| compound | symmetry | case | theory | density of states within about 0.4 eV of the Fermi energy [states/eV per atom] |
|---|---|---|---|---|
| Sr2AuAg3Al4 | C222, orthorhombic | Sn replacing Al (site 2 of 3), substitution level 1/12 | vdW-DF-cx | 0.460 |